Pbcn V2C(110) on F-43m ZnTe(110) by r²SCAN+rVV10 with HSE06 band edges (remark: this method failed a lab check: a barrier's change between two metals on one substrate) => barrier height ΦBn 0.91 eV, barrier height ΦBp 1.13 eV
rhombohedral BaTiO3(11-20)/Sr2TiO4(001) stack by r²SCAN+rVV10 with HSE06 band edges => valence-band offset (BaTiO3 minus Sr2TiO4) -1.19 eV, conduction-band offset (BaTiO3 minus Sr2TiO4) -1.06 eV